DFT results

ferroelectric orthorhombic HfO2, vacancy-Ti pair (Va_O–Ti_Hf), charge -2, spin 1, on the O site with 4 Hf at a mean 2.18 Å, about C1 symmetry, nucleus: Hf with 6 O at 2.06 to 2.22 Å, 3.21 Å from the atom with the most spin by HSE06 (remark: hardly checked against measurements for such a metal; the electron may be partly the host's own; the isotropic part lacks core polarization) => isotropic ¹⁷⁷Hf hyperfine coupling a -6.96 MHz, axial ¹⁷⁷Hf hyperfine coupling b (A∥ = a + 2b) 0.37 MHz